Calculated properties

| compound | symmetry | theory | volume [Å³/atom] |
|---|---|---|---|
| monoclinic Be₂CdZnTe₄ | Cm | PBE+D3(BJ) | 26.1 |